Computed values

Task: estimate the DFT-PBEsol result for Fe3Ga3N4Cl4 in Imm2 (under biaxial strain of +1.6% in the (001) plane).
Answer: average volume per atom 15 A^3/atom